chalcopyrite ZnGeSb2 / DFT-LDA / G_VRH: 30.70 GPa / modulus of elasticity (Hill average): 78.76 GPa / C11: 89.31 GPa / C12: 46.42 GPa / C13: 46.00 GPa / C33: 88.81 GPa
Al8 Nb1 Pt6 in #8, small pair separation / BEEF-vdW / D(E) averaged from about 0.4 eV below to about 0.4 eV above EF: 0.361 states/eV per atom